Computed values

We ran DFT-r2SCAN on an O atom (bonded to 2 Ga and 1 Zn at 1.84 to 1.99 Å) in amorphous InGaZnO4 (cooled at 270 K/ps) (defect-free, quenched sample 8) (remark: such values missed their lab check; a learned potential made the glass) and found that its quadrupole coupling C_Q of ¹⁷O is 4.35 MHz and its field-gradient asymmetry η is 0.79.
We ran DFT-r2SCAN on an O atom (bonded to 1 In and 2 Ga; 2.76 Å from the defect) at interstitial H (charge -1; as a hydroxyl; nearest metals Ga at 2.3 Å, Zn at 2.3 Å, In at 2.6 Å, Ga at 2.8 Å and Ga at 3.0 Å) in amorphous In-Ga-Zn oxide (In:Ga:Zn = 1:2:1) (remark: such values missed their lab check; a learned potential made the glass; it may ionize in a larger cell; metals trap two of the electrons, and in HSE06 such forms are almost never as stable as charge +1) and found that its quadrupole coupling C_Q of ¹⁷O is 6.58 MHz and its field-gradient asymmetry η is 0.08.